First-principles data

formula  space group  theory  frequency of the lowest Γ-point optical mode (negative values denote imaginary frequencies) [cm^-1]
Mn-Fe-Cd compound MnFe5Cd4  #123  LDA  50.37